Simulation summary

Compound; Functional; Interface energy E_int [J m⁻²]
strontium contact to AlGaAs2 (001); r²SCAN; -2.26
hafnium disilicide contact to AlGaSb2 (001); r²SCAN; 0.824